DFT results

Crystal	Symmetry	Functional	Result
tetragonal LaCu2O4	No. 88	DFT-r2SCAN	C16 22.6 GPa
orthorhombic Zr3RhIr2	No. 71	DFT-r2SCAN	C11 217 GPa; C12 197 GPa; C13 139 GPa; C22 266 GPa; C23 145 GPa; C33 279 GPa
hexagonal LaPt4Zn	No. 187	DFT-r2SCAN	C11 255 GPa; C12 130 GPa; C13 117 GPa; C33 320 GPa; C44 31.3 GPa
orthorhombic Hf4PdCu	No. 65	DFT-r2SCAN	C11 196 GPa; C12 114 GPa; C13 96.0 GPa; C22 177 GPa; C23 114 GPa; C33 196 GPa
monoclinic C4H16Mn2N2O14P2	No. 14	r2SCAN+U+rVV10	C46 -6.9 GPa
LiLa2VO6	P-1	DFT-r2SCAN	C45 7.1 GPa; C46 -2.9 GPa; C56 2.0 GPa
rhombohedral Ba7Fe(BO3)6	No. 148	r2SCAN+U	C15 2.0 GPa
triclinic Ba2SrCr2O8	No. 1	r2SCAN+U	C24 8.0 GPa; C25 3.3 GPa; C26 1.3 GPa; C34 2.5 GPa; C35 -1.0 GPa; C36 0.6 GPa
Na3Sn2ClF6	R-3c	DFT-r2SCAN	C11 43.1 GPa; C12 22.3 GPa; C13 11.3 GPa; C33 35.8 GPa; C44 11.2 GPa; C14 -0.4 GPa
tetragonal ScRhIrSn	No. 119	DFT-r2SCAN	C11 285 GPa; C12 133 GPa; C13 141 GPa; C33 280 GPa; C44 98.2 GPa; C66 128 GPa
monoclinic Y6SbP2S3	No. 12	DFT-r2SCAN	C11 185 GPa; C12 31.7 GPa; C13 34.7 GPa; C22 158 GPa; C23 68.6 GPa; C33 151 GPa
åkermanite-type Sr2CuSi2O7	-	DFT-r2SCAN	C11 169 GPa; C12 83.1 GPa; C13 58.8 GPa; C33 139 GPa; C44 36.3 GPa; C66 58.3 GPa